Calculated properties

interstitial F in amorphous In-Zn oxide (In:Zn = 1:5), at a site where it rests at charge -1 as a fluoride ion, with F bonded to Zn at 2.03 Å, Zn at 2.13 Å, Zn at 2.46 Å, Zn at 2.47 Å, In at 2.63 Å, Fermi level at the conduction band minimum, against ½F2 by DD-PBE0 (remark: a learned potential made the glass; not checked against measurements; one site in one model; includes a lasting rearrangement of the glass) => ΔE$_{f}$ (charge -1) -2.92 eV